Computed values

| crystal | space group | system | functional | result |
|---|---|---|---|---|
| monoclinic KCaWReO8 | P2/c, No. 13 | - | r2SCAN meta-GGA | volume 14.6 Å³/atom |
| triclinic Rb5Ge2H4 | P-1, No. 2 | - | r2SCAN, from the optical spectrum | plasma energy of the free electrons 2.13 eV |
| monoclinic CuAuAs2Te2 | P2_1/c, No. 14 | (110)-oriented surface | r2SCAN+rVV10 | ionization energy 5.07 eV |
| orthorhombic Mg(XeF2)2(AsF6)2 | Pbam, No. 55 | - | DD-r2SCANH with spin-orbit coupling | excess of the least direct gap over the band gap by DD-r2SCANH 0.00 eV |